Computed values

crystal  case  method  remark  energy change per molecule on reaction of the gas with the uncoated surface (negative if energy is released) [eV]
hydroxylated wurtzite ZnO(0001), with 5.6 bridging OH per nm²  ordered monolayer of the aminosilane C14H16F17NSi (O-H* + R-SiMe2(NMe2) → O-SiMe2R* + HNMe2, R = 1H,1H,2H,2H-perfluorodecyl), Γ = 2.22 molecules nm⁻², 2/cell  r²SCAN+rVV10 on rev-vdW-DF2 geometries  not checked against measurements; the polar slab has an unscreened field  -1.68